compound, system, theory, remark, most stable defect charge state with the Fermi energy at the valence-band maximum of Si0.5Ge0.5 [e], "q(EF = E_CBM), Si0.5Ge0.5 [e]"
a Ge dangling bond (backed by two Si and one Ge) near the interface of SiO2 on relaxed Si0.5Ge0.5(001), 1.4 Å into the Si0.5Ge0.5 from interface 1, r2SCAN, one site in one model; shallow levels aren't counted, 0.00, -1
Si vacancy near the interface of pseudomorphic Si0.5Ge0.5 on Si(001), "2.0 Å into the Si from interface 1, at a site bonded to 4 Si", r2SCAN, one site in one model; shallow levels aren't counted; a nearby site is lower; a lower state of another sort isn't counted, 0.00, -2